Calculated properties

crystal; symmetry; method; remark; result
YB; R-3m; r²SCAN+D4; -; bulk elastic modulus 84 GPa
(11-20) hexagonal ErInO3 surface; -; band alignment (HSE06, as a correction to r²SCAN+rVV10); 4f levels left out; "min(CBO, VBO) vs. Si (HSE06) 1.18 eV; HSE06 hole injection barrier from silicon at the most stable surface 1.18 eV; HSE06 conduction-band discontinuity ΔEC at the lowest-energy face with respect to silicon 1.20 eV"
Sn7RuW8O32; C2; DFT (r2SCAN); -; net spin moment 0.00 μB per atom
ordered Mg0.5Cd0.25Zn0.25Te0.0625S0.9375; Cm; r²SCANh; -; net spin moment 0.00 μB per atom